Simulation summary

Calculations on CsRbHgBr$_{4}$ [#11] with r2SCAN+rVV10 yield a zz component of the Hg electric-field-gradient tensor in its principal axis system of -6.30 ×10²¹ V/m², a mercury electric field gradient (EFG) asymmetry parameter of 0.39, a magnitude of C$_{Q}$(Hg) of 59.0 MHz and a position of the highest-frequency peak in the mercury NQR spectrum of 30.2 MHz.
Calculations on a substitutional As impurity at the Si site in dibarium trisilicate (Ba$_{2}$Si$_{3}$O$_{8}$) [#4] (under growth conditions most conducive to the defect, on the 2a site at (0.15, 0.02, 0.39)) with r2SCAN with HSE06 band edges yield a defect formation energy with E$_{F}$ halfway between the VBM and CBM of 1.05 eV.
With r2SCAN, we obtain for Sr2Ca [P-3m1] an average volume per atom of 52.4 Å3/atom.
Calculations on AuInSe$_{2}$ [#84] with r2SCAN+rVV10 yield a zz component of the Au electric-field-gradient tensor in its principal axis system of -52.7 ×10²¹ V/m², a gold electric field gradient (EFG) asymmetry parameter of 0.11, a magnitude of C$_{Q}$(Au) of 697 MHz and a position of the highest-frequency peak in the gold NQR spectrum of 349 MHz.
Calculations on a substitutional Re impurity at the Si site in alpha-trisilicon tetranitride (6c site (0.08, 0.51, 0), most favorable growth conditions for this defect) with r2SCAN with HSE06 band edges yield a formation energy in the +3 charge state with the Fermi level at the valence band maximum of 0.75 eV, a formation energy in the +2 charge state with the Fermi level at the valence band maximum of 0.80 eV, a formation energy in the +1 charge state with the Fermi level at the valence band maximum of 1.59 eV, a formation energy in the 0 charge state with the Fermi level at the valence band maximum of 4.25 eV, a formation energy in the -1 charge state with the Fermi level at the valence band maximum of 7.99 eV and a formation energy in the -2 charge state with the Fermi level at the valence band maximum of 13.30 eV.
Calculations on F on O's site in alpha-V2O5 [Pmmn] (site 4e at 0.25 0.1 0.49) with DD-RSH-CAM (remark: further charges may be stable) yield a trap level E$_{t}$ − E$_{v}$ (+1/0) of 2.48 eV and a trap depth E$_{c}$ − E$_{t}$ (+1/0) of 2.00 eV.
Calculations on hexagonal cobalt monoxide with r2SCAN yield a Θ$_{CW}$ of -352 K. As measured, CoO (Fm-3m) has a Curie-Weiss temperature of -330 K (fcc magnetic ion lattice).
With r2SCAN+rVV10, we obtain for the 197Au Mössbauer effect in Sr$_{6}$IrAu [#12] a Mössbauer quadrupole splitting of gold of -0.65 mm/s, a zz component of the Au electric-field-gradient tensor in its principal axis system of -6.03 ×10²¹ V/m² and a gold electric field gradient (EFG) asymmetry parameter of 0.24.
With r2SCAN, we obtain for Ti$_{6}$ZnSb [#200] a DOS at the Fermi level of 0.94 per eV per atom and a bare Sommerfeld coefficient of 17.68 mJ/(mol K²).
With r2SCAN + spin-orbit coupling, we obtain for Co5Ga4Ge [P4/mmm] a MAE density of 0.054 MJ/m³ and a MCA energy of 0.0079 meV per magnetic atom.
Calculations on a Cd self-interstitial in cadmium carbodiimide (CdCN$_{2}$) [#166] (in equilibrium with the competing phases the host would decompose into) with r2SCAN with HSE06 band edges (remark: further charges may be stable) yield a formation energy in the +2 charge state with the Fermi level at the valence band maximum of 0.81 eV.
With r2SCAN, we obtain for MgNbFeIr [#216] a density of states at the Fermi level of 0.52 per eV per atom.
Calculations on n-type conduction in Ba$_{3}$Sb$_{2}$O$_{6}$ [#2] with HSE06 + spin-orbit coupling yield a thermopower at room temperature for a doping level of 1e+21 cm⁻³ of -66 μV/K.
Calculations on Ag2TeSe2S [Cc] with HSE06 + spin-orbit coupling yield a Seebeck coeff. (intrinsic, 3rd most conductive direction, 600 K) of -129 μV/K.
Calculations on AgInS$_{2}$ (101) covered by ZnSnAs$_{2}$ (101), fit 2 with HSE06 (remark: this method missed its lab check) yield a ΔE$_{v}$ (film relative to the substrate) of 0.48 eV and a ΔE$_{c}$ (film relative to the substrate) of -0.32 eV.
With r2SCAN, we obtain for FeGe$_{4}$P$_{4}$ [#1] a polaron mass for holes of 2.1 m_0.
Calculations on the 193Ir Mössbauer spectrum of Ag2IrO4 [C2/m] with r2SCAN yield a Mössbauer quadrupole splitting of iridium of -1.62 mm/s, a zz component of the Ir electric-field-gradient tensor in its principal axis system of -10.1 ×10²¹ V/m² and an iridium electric field gradient (EFG) asymmetry parameter of 0.51.
Calculations on the 197Au Mössbauer effect in Sr$_{2}$Ir$_{3}$AuGe$_{4}$ [#115] with r2SCAN yield a Mössbauer quadrupole splitting of gold of 1.85 mm/s, a zz component of the Au electric-field-gradient tensor in its principal axis system of 17.5 ×10²¹ V/m² and a gold electric field gradient (EFG) asymmetry parameter of 0.00.
Calculations on Ba2GeIr3O12 [R-3m] with r2SCAN yield a zz component of the Ge electric-field-gradient tensor in its principal axis system of 0.13 ×10²¹ V/m² and a germanium electric field gradient (EFG) asymmetry parameter of 0.00.
Calculations on Y$_{3}$Ir$_{2}$Ga$_{9}$ [#71] with r2SCAN yield a zz component of the Ir electric-field-gradient tensor in its principal axis system of -7.81 ×10²¹ V/m², an iridium electric field gradient (EFG) asymmetry parameter of 0.67, a magnitude of C$_{Q}$(Ir) of 154 MHz and a position of the highest-frequency peak in the iridium NQR spectrum of 82.7 MHz.
With r2SCAN, we obtain for SrIr$_{2}$Al$_{5}$ [#71] a zz component of the Ir electric-field-gradient tensor in its principal axis system of 4.03 ×10²¹ V/m² and an iridium electric field gradient (EFG) asymmetry parameter of 0.66.
With r2SCAN+rVV10 with HSE06 band edges, we obtain for Cmc21 Bi2GeO5(100) on Cmcm La3TaO7(100) (remark: this method missed its lab check) a ΔE$_{c}$ (film relative to the substrate) of -1.43 eV.
Calculations on Zr$_{2}$PtSi$_{2}$ [#12] with r2SCAN yield a zz component of the Pt electric-field-gradient tensor in its principal axis system of 13.2 ×10²¹ V/m² and a platinum electric field gradient (EFG) asymmetry parameter of 0.92.
Calculations on a substitutional Mg impurity at the Sc site in Cu$_{2}$ScInO$_{4}$ [#164] (at the allowed chemical potentials that minimize its formation energy) with r2SCAN with HSE06 band edges (remark: further charges may be stable) yield a defect formation energy with E$_{F}$ halfway between the VBM and CBM of 0.31 eV.